Simulation summary

According to HSE06-D3(BJ)//r2SCAN+rVV10, the reaction [C8H17O3P]H* + RuO4 → [C8H17O3P]ORuO2(OH)* at a full inhibitor layer of octylphosphonic acid (bound by OctPO3H2 + OH* → PC8H18O3* + H2O; 0.7 per nm²) on methylated amorphous SiO2 (a model of SiOCH), with 2.8 Si-CH3 and 1.4 OH per nm² (1.45 nm² cell) (remark: not checked against measurements; its electronic state is in doubt; one patch of a glass that a learned potential made; the slab may have a lower form) has a transition-state level, with the zero of energy at the separated reactants of 0.53 eV and an E$_{a}$ from the adsorbed state of 1.02 eV.